Simulation summary

## InSb2Se3S3 (P2/m, no. 10)
r2SCAN+rVV10 results
shear modulus G: 17 GPa
E: 43 GPa

## CuV2O5 (P1)
r2SCAN results
shear modulus G: 49 GPa
E: 131 GPa